Simulation summary

ordered In1.75Ga0.25O3 (No. 15), hole transport by HSE06 + SOC (remark: The holes are so heavy that they may hop rather than move in bands, which the calculation assumes) → thermoelectric power (TEP) at 300 K with doping of 1e+18 per cubic centimetre 769 uV/K, thermoelectric power (TEP) at 300 K with doping of 1e+19 per cubic centimetre 571 uV/K, thermoelectric power (TEP) at 300 K with doping of 1e+20 per cubic centimetre 374 uV/K, thermoelectric power (TEP) at 300 K with doping of 1e+21 per cubic centimetre 184 uV/K
Te4Zr5 (No. 87) by r²SCAN → bulk resistivity at room temperature 83.0 μΩ·cm
pharmacolite (CaHAsO4·2H2O) by r2SCAN+rVV10 → rms atomic displacement of calcium per Cartesian direction at 0 K 0.050 Å, rms atomic displacement of hydrogen per Cartesian direction at 0 K 0.138 Å, rms atomic displacement of arsenic per Cartesian direction at 0 K 0.039 Å, rms atomic displacement of oxygen per Cartesian direction at 0 K 0.069 Å
GdGaO3 (gadolinium orthogallate) (No. 62) by r²SCAN → average on-site harmonic force constant for gadolinium 222 N/m, average on-site harmonic force constant for gallium 270 N/m, average on-site harmonic force constant for oxygen 188 N/m
CuAu-type In0.5Ga0.5P by r2SCAN + SOC → undoped electrical conductivity over relaxation time at 900 K 0.0013 ×10¹⁸ per Ω m s
FGaO4S (No. 15), conduction-band electrons by HSE06 + SOC → thermoelectric power (TEP) at 300 K with doping of 1e+18 per cubic centimetre -406 uV/K, thermoelectric power (TEP) at 300 K with doping of 1e+19 per cubic centimetre -215 uV/K, thermoelectric power (TEP) at 300 K with doping of 1e+20 per cubic centimetre -69 uV/K
chalcopyrite GaAs0.5P0.5, at 300 K by r²SCAN → phonon frequency below which 50% of the heat is carried 54 1/cm, phonon frequency below which 90% of the heat is carried 118 1/cm
La2ReO5 (I4/m), electrons by r2SCAN + SOC (remark: The undoped crystal's own electrons and holes change the coefficient by 10 μV/K or more up to 10¹⁹ per cm³ at 900 K, and the second set's often at heavier doping and lower temperature too. Those values, of which some even have their sign reversed, hang on the gap, and on giving electrons and holes the same relaxation time. r2SCAN usually makes a gap too narrow. HSE06 gives these bands a gap of 1.98 eV) → thermoelectric power (TEP) at 600 K with doping of 1e+18 per cubic centimetre -756 uV/K, thermoelectric power (TEP) at 600 K with doping of 1e+19 per cubic centimetre -559 uV/K, thermoelectric power (TEP) at 600 K with doping of 1e+20 per cubic centimetre -360 uV/K, thermoelectric power (TEP) at 600 K with doping of 1e+21 per cubic centimetre -157 uV/K